{"compound": "nitrogen incorporated in place of oxygen in an amorphous InGaZnO4 network quenched at 270 kelvin per picosecond", "system": "at an O site originally bonded to Ga at 1.90 Å, Zn at 1.98 Å, Zn at 2.05 Å, In at 2.19 Å", "method": "DD-PBE0", "remark": "a learned potential made the glass; not checked against measurements, and a related check on crystals missed; one site in one model", "(-1/+1) charge transition level below the CBM [eV]": 1.23, "(-1/+1) charge transition level above the VBM [eV]": 2.38}